- Sn_In near the a-HfO2/a-In3GaZn2O8 interface, z = 0.9 Å into a-In3GaZn2O8 (z = 0 at interface 2), bonding neighbors: 6 O: HSE (remark: one site in one model; shallow levels aren't counted) thermodynamically stable charge state for all Fermi levels in the gap of amorphous In3GaZn2O8 1 e